First-principles data

rev-vdW-DF2//r2SCAN+rVV10 run on initially bare W(110), after adsorbing 10.6 Cl per nm², 0.85 nm² cell (remark: r2SCAN+rVV10 missed its lab check on level shifts) finished: electronic work function = 5.13 eV, Δφ vs. the unmodified surface = 0.13 eV
RPBE//rev-vdW-DF2 run on reaction Ir(cyclo[CCH2CH2CHCHCH2CH2CH])(MeCp)* → Ir(MeCp)* + cyclo[CCH2CH2CHCHCH2CH2CH]* on Ir(111) precovered with 5.0 O per nm², 1.61 nm² cell (remark: only an estimate, as no saddle converged) finished: forward barrier Ea,fwd, referenced to the adsorbed reactant = 2.07 eV, ETS − E(separately adsorbed products) = 2.87 eV
binary-encounter-Bethe (BEB) theory on Hartree-Fock orbitals with an ωB97M-V threshold run on gaseous SnMe3(NSi2H6), name: (disilylamido)trimethyltin (remark: not checked against measurements) finished: ⟨σ_ion v⟩ for Maxwellian electrons at kT_e = 2 eV = 5.1e-16 m³/s, ⟨σ_ion v⟩ for Maxwellian electrons at kT_e = 3 eV = 4.3e-15 m³/s, ⟨σ_ion v⟩ for Maxwellian electrons at kT_e = 5 eV = 2.9e-14 m³/s, ⟨σ_ion v⟩ for Maxwellian electrons at kT_e = 10 eV = 1.6e-13 m³/s
r2SCAN run on non-crystalline InGaZnO4, O atom (bonded to 2 In, 1 Ga and 1 Zn; 3.16 Å from the defect) (the higher in coupling of 2 such) at an O vacancy holding one H (charge -1; as H on metal; the missing O was bonded to 1 Ga and 3 Zn; nearest metals Zn at 1.8 Å, Zn at 1.9 Å, Zn at 2.0 Å, Ga at 3.0 Å and In at 3.3 Å) (remark: such values missed their lab check; a learned potential made the glass; it may ionize in a larger cell; metals trap two of the electrons, and in HSE06 such forms are almost never as stable as charge +1) finished: oxygen-17 quadrupolar coupling C_Q = 2.66 MHz, EFG tensor asymmetry = 0.45
harmonic transition-state theory on r2SCAN+rVV10//rev-vdW-DF2 run on *C2H5 → *CH3 + *CH2 on the Si-terminated (110) facet of Mo5Si3 (remark: the same calculation in rev-vdW-DF2 missed its lab check on barriers) finished: lg(k_fwd/s⁻¹) at 200 °C = -10.5, lg(k_fwd/s⁻¹) at 300 °C = -6.5, lg(k_fwd/s⁻¹) at 400 °C = -3.6, log10 of the reverse rate constant in s⁻¹ at 300 °C, per site at unit coverages = -7.7
r2SCAN run on Sb substituting for Si at the symmetric Σ3 [1-10] tilt grain boundary with (111) boundary plane in fluorite NiSi2, one solute atom per 0.88 nm² (remark: not checked against measurements) finished: E_seg at the most stable segregation site, relative to a substitutional site in bulk NiSi2 (negative if bound) = -1.89 eV
transition-state theory on r2SCAN+rVV10 run on glassy Na2Si2O5, reaction Si-O + H2O → Si-OH + H-O of one molecule with one Si-O bond, at one 1.57 Å bond picked for a low transition state, with the attacked Si bonded to 4 O, and the leaving O to 1 Si and 3 Na at angles of 92°, 100° and 147° to the bond (remark: not checked against measurements; a learned potential made the glass; other bonds change too; may be several orders of magnitude too high; the search is unsure in glasses with a metal; includes the molecule's move from another atom, where it may react more easily; the attacked bond doesn't fully break; no tunnelling or back reaction) finished: log10(k/s⁻¹) at 25 °C, with the molecule already next to the bond = 2.7
ωB97M-V/SMD//B3LYP-D4 with no outer waters and a literature proton hydration energy run on the aqueous equilibrium [SnCl2(OH)4]²⁻ + Cl⁻ + H⁺ ⇌ [SnCl3(OH)3]²⁻ + H2O (remark: not checked against measurements, and ωB97M-V/SMD's mean absolute error on binding constants is 8.1 log units) finished: log K value for the reaction at 25 °C = 10.1, standard Gibbs energy of reaction (ΔrG°) at 25 °C = -57.6 kJ/mol